Simulation summary

DFT (r2SCAN) predicts that Nb4CN2 (space group #139) (+0.75% biaxial strain in the (001) plane) has a unit-cell edge length a of 4.454 angstrom, a unit-cell parameter c of 8.671 angstrom, a crystallographic density Dx of 7.946 g/cm^3, a mean nearest-neighbour distance of 2.144 angstrom, a shortest N–neighbor distance in the first coordination shell of 2.168 angstrom and a longest N–neighbour distance in the first coordination sphere of 2.228 angstrom.
DFT-PBEsol predicts that NiIn2S4 thiospinel has a unit-cell edge length a of 10.37 angstrom, a crystallographic density Dx of 4.963 g/cm^3, a mean nearest-neighbour distance of 2.325 angstrom, a shortest S–neighbor distance in the first coordination shell of 2.210 angstrom and a longest S–neighbour distance in the first coordination sphere of 2.210 angstrom. As measured, NiIn2S4 (Fd-3m) has a = 10.464 Å (spinel) and a density of 4.8 g/cm³ (inverse spinel).